DFT results

compound  space group  case  method  remark  result
wurtzite gallium nitride  -  gallium-site beryllium, spin magnetic moments of 1 and 0 μB in charge states 0 and -1, respectively  HSE06  this level is far from its measurements; such values missed their lab check  effective phonon energy (charge 0, along the 0/-1 configuration coordinate) 34 meV; relaxation energy (charge -1, from the geometry of charge 0) 1.21 eV; Huang Rhys factor (charge -1, from the geometry of charge 0) 23; effective phonon energy (charge -1, along the 0/-1 configuration coordinate) 50 meV; emission width at 0 K (electron capture at charge 0) 0.45 eV
IGZO (InGaZnO4)  P2/m, no. 10  zinc-site lithium complexed with a hydrogen interstitial defect, cation-ordered structure, total magnetic moment 1 μB for q = +1 and 0 μB for q = 0  DD-r2SCAN  such values missed their lab check  effective phonon energy (charge +1, along the +1/0 configuration coordinate) 30 meV; relaxation energy (charge 0, from the geometry of charge +1) 1.31 eV; Huang Rhys factor (charge 0, from the geometry of charge +1) 35; effective phonon energy (charge 0, along the +1/0 configuration coordinate) 34 meV; emission width at 0 K (electron capture at charge +1) 0.54 eV
diamond-cubic germanium  Fd-3m, no. 227  substitutional nitrogen, total spin moment of 1 μB in the 0 charge state and 0 μB in the -1 charge state, with a metastable structure in the 0 charge state  DD-r2SCAN  such values missed their lab check  effective phonon energy (charge 0, along the 0/-1 configuration coordinate) 16 meV; relaxation energy (charge -1, from the geometry of charge 0) 0.24 eV; Huang Rhys factor (charge -1, from the geometry of charge 0) 15; effective phonon energy (charge -1, along the 0/-1 configuration coordinate) 16 meV; emission width at 0 K (electron capture at charge 0) 0.08 eV
beta-silicon nitride  -  vacancy on the nitrogen sublattice complexed with a vacancy on the silicon sublattice, nitrogen site having 3 silicon neighbours, mean distance 1.74 Å, excess of spin-up over spin-down worth 0 μB at charge -1 and 1 μB at charge -2, charge -2 relaxed to a metastable form  r2SCAN  one charge is never the lowest (negative U); one vibration describes it poorly; such values missed their lab check  effective phonon energy (charge -1, along the -1/-2 configuration coordinate) 86 meV; Huang Rhys factor (charge -2, from the geometry of charge -1) 100; effective phonon energy (charge -2, along the -1/-2 configuration coordinate) 28 meV
monoclinic HfO2  P21/c  Li on Hf's site, net spin 2 μB at charge +1 and 1 μB at charge 0  HSE06  the same atoms are lower as another defect; such values missed their lab check  effective phonon energy (charge +1, along the +1/0 configuration coordinate) 32 meV; relaxation energy (charge 0, from the geometry of charge +1) 1.49 eV; Huang Rhys factor (charge 0, from the geometry of charge +1) 34; effective phonon energy (charge 0, along the +1/0 configuration coordinate) 39 meV; emission width at 0 K (electron capture at charge +1) 0.57 eV
beta-Ga2O3  C2/m  N on O's site, on the O site with 3 Ga neighbours at a mean 1.87 Å, net spin 1 μB at charge +2 and 0 μB at charge +1, in a metastable form at charge +2  DD-r2SCAN  such values missed their lab check  effective phonon energy (charge +2, along the +2/+1 configuration coordinate) 31 meV; relaxation energy (charge +1, from the geometry of charge +2) 1.53 eV; Huang Rhys factor (charge +1, from the geometry of charge +2) 37; effective phonon energy (charge +1, along the +2/+1 configuration coordinate) 37 meV; emission width at 0 K (electron capture at charge +2) 0.60 eV
bixbyite indium oxide  Ia-3, no. 206  indium-site chromium, In site in a shell of 6 O, mean radius 2.19 Å, charge states +2 and +1 with net moments of 1 μB and 2 μB respectively  r2SCAN  such values missed their lab check  effective phonon energy (charge +2, along the +2/+1 configuration coordinate) 35 meV; relaxation energy (charge +1, from the geometry of charge +2) 1.01 eV; Huang Rhys factor (charge +1, from the geometry of charge +2) 26; effective phonon energy (charge +1, along the +2/+1 configuration coordinate) 34 meV
α-alumina  R-3c, no. 167  oxygen-site bromine, total spin moment of 1 μB in the +2 charge state and 0 μB in the +1 charge state, with a metastable structure in the +2 charge state  r2SCAN  one charge is never the lowest (negative U); one charge would lose its carrier to a band; such values missed their lab check  effective phonon energy (charge +2, along the +2/+1 configuration coordinate) 28 meV; relaxation energy (charge +1, from the geometry of charge +2) 0.96 eV; Huang Rhys factor (charge +1, from the geometry of charge +2) 17; effective phonon energy (charge +1, along the +2/+1 configuration coordinate) 42 meV; emission width at 0 K (electron capture at charge +2) 0.65 eV
α-quartz silica  -  fluorine interstitial defect complexed with a hydrogen interstitial defect, total spin moment of 1 μB in the +1 charge state and 0 μB in the 0 charge state, with a metastable structure in the +1 charge state  HISS  such values missed their lab check  effective phonon energy (charge +1, along the +1/0 configuration coordinate) 29 meV; relaxation energy (charge 0, from the geometry of charge +1) 2.04 eV; Huang Rhys factor (charge 0, from the geometry of charge +1) 45; effective phonon energy (charge 0, along the +1/0 configuration coordinate) 41 meV; emission width at 0 K (electron capture at charge +1) 0.76 eV
m-zirconia  -  zirconium-site indium, spin magnetic moments of 2 and 1 μB in charge states +1 and 0, respectively  HSE06  the same atoms are lower as another defect; such values missed their lab check  effective phonon energy (charge +1, along the +1/0 configuration coordinate) 32 meV; relaxation energy (charge 0, from the geometry of charge +1) 1.19 eV; Huang Rhys factor (charge 0, from the geometry of charge +1) 29; effective phonon energy (charge 0, along the +1/0 configuration coordinate) 35 meV; emission width at 0 K (electron capture at charge +1) 0.53 eV
4H-silicon carbide  -  oxygen interstitial defect, total spin moment of 1 μB in the +1 charge state and 0 μB in the 0 charge state, with a metastable structure in the 0 charge state  HSE06  such values missed their lab check  effective phonon energy (charge +1, along the +1/0 configuration coordinate) 43 meV; relaxation energy (charge 0, from the geometry of charge +1) 1.40 eV; Huang Rhys factor (charge 0, from the geometry of charge +1) 21; effective phonon energy (charge 0, along the +1/0 configuration coordinate) 64 meV